First-principles data

DFT-PBEsol predicts that an Al-on-Si substitution in hexagonal C2HfSi (No. 186) ((0001) biaxial strain ε_∥ = +0.8% (ordered-cell indexing), 1 of 8 sublattice sites) has a substitutional energy of 0.81 eV. DFT (LDA) gives a C-on-P substitution (next to 3 Ga and 1 In) in CuPt-ordered GaInP2 (+1.5% equibiaxial strain in (0001) ∥ cubic {111}, replacing 1 in every 14) (remark: doubtful: it includes the strain energy of another functional's geometry) a substitutional energy of 3.98 eV. DFT-PBEsol gives a Ge-on-Sb substitution in monoclinic Na9PSb2 (No. 12) (1-in-4 replacement) a substitutional energy of 1.97 eV. DFT-PBEsol predicts that a Cd-on-Al substitution in rhombohedral AlIn2N5Sc2 (No. 160) (1-in-4 replacement) has a substitutional energy of 4.50 eV. PET-OMat-S (machine-learned potential) predicts that a W-on-Mo substitution in hexagonal KMo3S3 (No. 176) (1-in-12 replacement) has a substitutional energy of 0.48 eV. DFT-r2SCAN gives a W-on-Nb substitution (site 1 of 2) in trigonal C2NbSi (No. 156) (1-in-8 replacement) a substitutional energy of 0.84 eV. DFT-PBEsol gives a P-on-C substitution in rhombohedral CHfNZr (No. 160) (1-in-7 replacement) (remark: doubtful: it includes the strain energy of another functional's geometry) a substitutional energy of 1.12 eV. DFT-PBE predicts that Ge substituting for Ga in LiPdGa2 (Fm-3m) (1 in 16) has a substitutional energy of 0.42 eV.